We ran r²SCAN on Na<sub>4</sub>Al<sub>3</sub>Si<sub>3</sub>O<sub>12</sub>Cl (P-43n) and found that its theoretical smallest valence-to-conduction band separation at the same k-point is 5.41 eV.